Calculated properties

- VPd2Ag in P4/mmm, (110) surface, 9.8 Å film: rVV10 density of states N(E) averaged over approximately EF ± 0.2 eV 0.858 states/eV per atom
- Cr₂C (dichromium carbide) in R3̄m, no. 166, (112̄0)-oriented surface, t_film = 6.9 Å: r²SCAN magnetization M 0.46 Bohr magnetons per atom
- MgCu2SnSe4 in Pmn21: GGA-PBEsol GH 19.96 GPa, Hill-averaged Young's modulus 53.88 GPa, Poisson's ratio (Voigt–Reuss–Hill average) 0.350, polycrystalline longitudinal sound velocity 4.096 km s⁻¹, polycrystalline shear wave velocity 1.969 km s⁻¹, θD^el 229.7 K
- BaCaHgBi2 in Cmc21, (010) surface, 9.3 Å film: vdW-DF-cx (remark: doubtful: the gap is so narrow that the bands may be crossed or inverted) calculated electronic band gap 0.03 eV
- Mn₂IrCo₂PtAl₂ in P4̄m2, no. 115, Co-site Ru (RuCo) (site 1 of 2), 1 out of 8: GGA-PBEsol length of lattice vector a 4.165 angstrom, c 5.877 angstrom, mean distance between the dopant and its 8 nearest neighbours 2.572 angstrom, relative variation of the volume per atom 0.723 %
- Cd2ZnSeTe2 in I-4m2, (100) surface, 4.4 Å film: HSE average nearest-neighbor distance 2.591 angstrom, film thickness (nucleus to nucleus) 2.878 angstrom, shortest interatomic distance d_min 2.568 angstrom
- Cs₂TaOCl₅ in I4mm, no. 107, neutral Cs vacancy defect (VCs), vs. pure elements, 36 atoms/cell: GGA-PBEsol energy of formation 5.45 eV
- Cu₂HgSiSSe₃ in Cm, no. 8: r²SCAN electron effective mass 0.09 m_e
- MgZnS₂ in Pmc2₁, no. 26, Zn-site Ga (GaZn), 1 out of 8: HSE calculated widest band gap in the vicinity of the Fermi level 2.606 eV, calculated E_gap (HOMO-LUMO) 0.436 eV, total magnetization of the cell 0.999 μB, highest spin magnetic moment among all atomic sites 0.313 μB
- CaCuO2 in Cmmm, (110) surface, 18.9 Å film: AM05 calculated electronic band gap 0.00 eV; vs measured: bulk CaCuO2 (P4/mmm): band gap = 1.5 eV
- Hf₃Zr₂CN₄ in C2/m, no. 12, neutral Hf vacancy defect (VHf) (site 1 of 2), vs. pure elements, 30 atoms/cell: r²SCAN (remark: doubtful: it includes the strain energy of another functional's geometry) energy of formation 2.45 eV
- HfPdGe in P31m, no. 157: GGA-PBEsol density of states N(E) averaged over approximately EF ± 0.4 eV 0.405 states/eV per atom
- CuSn2As3 in Cc: MACE-MPA-0 (machine-learned potential) V/N 26.3 Å³/atom
- Zr₄SO₃H₄Br₄ in R3m, no. 160: HSE06+D3 V/N 16.5 Å³/atom
- HfZrMoSi₂ in Cmmm, no. 65: r²SCAN formation energy per atom -0.83 eV/atom
- 4H-NbSe2 in P-6m2, Br substituting for Se (site 1 of 4), 1 in 24: TM (remark: doubtful: it includes the strain energy of another functional's geometry) ΔE_sub -0.58 eV
- 4H-silver in P6₃/mmc, no. 194, (101̄1)-oriented surface, t_film = 6.6 Å: GGA-PBEsol electron work function 4.57 eV; vs measured: Ag (Fm-3m): work function = 4.74 eV
- TaPd₂Cu in I4/mmm, no. 139, neutral Pd vacancy defect (VPd), vs. pure elements, 32 atoms/cell: HSE (remark: doubtful: it includes the strain energy of another functional's geometry) energy of formation 2.91 eV
- Pd5BiSe2, In substituting for Bi in a sheet, 1 in 4: r²SCAN (remark: doubtful) ΔE_sub -1.31 eV
- ZnIn₂SiO₆ in R3̄, no. 148, Zn-site Ga (GaZn), 1 out of 4: GGA-PBEsol calculated widest band gap in the vicinity of the Fermi level 1.573 eV, calculated E_gap (HOMO-LUMO) 0.000 eV
- MnWN2 in P63/mmc, Cr substituting for W, 1 in 8: PBEsol+DMFT largest persistent d-electron local moment in the paramagnet 3.243 μB, instantaneous d-shell moment (maximum over sites) 3.550 μB
- WTiO₄ in I4₁md, no. 109, (110)-oriented surface, t_film = 11.9 Å: GGA-PBEsol electron work function 4.83 eV
- In₃AlN₃P in P3m1, no. 156, (112̄0)-oriented surface, t_film = 8.9 Å: HSE12 (remark: doubtful: this k-mesh is coarse for a metal) electron affinity χ 4.13 eV
- CrPd₆Ru₂ in Immm, no. 71: MACE-MPA-0 (machine-learned potential) formation energy per atom 0.10 eV/atom
- SrMoF₆ in R3̄, no. 148: MACE-MPA-0 (machine-learned potential) C44 38.36 GPa, Poisson's ratio (Voigt–Reuss–Hill average) 0.316
- Ni₃AgC in Pm3̄m, no. 221: optPBE-vdW V/N 11.4 Å³/atom
- AgCu in R3̄m, no. 166, Cu-site Cd (CdCu), 1 out of 16: r²SCAN length of lattice vector a 2.781 angstrom, c 13.31 angstrom, mean distance between the dopant and its 12 nearest neighbours 2.845 angstrom, relative variation of the volume per atom 1.800 %
- Zr₄Ti₂NbN₇ in R3̄m, no. 166, Zr-site Sc (ScZr) (site 2 of 2), x_Sc = 8.33%: r²SCAN density of states N(E) averaged over approximately EF ± 0.4 eV 0.361 states/eV per atom
- HfPt3Se6Te2 in P3m1, Bi substituting for Se (site 2 of 6), 1 in 18: r²SCAN+rVV10 (remark: doubtful: it includes the strain energy of another functional's geometry) ΔE_sub 0.61 eV
- TiV₃ in Cmcm, no. 63: MVS density of states N(E) averaged over approximately EF ± 0.2 eV 1.476 states/eV per atom
- RbHg₂InTe₄ in I222, no. 23: PET-MAD-S 1.6 (machine-learned potential) formation energy per atom -0.56 eV/atom
- Au2SnBi in Pmmn: r²SCAN V/N 24.3 Å³/atom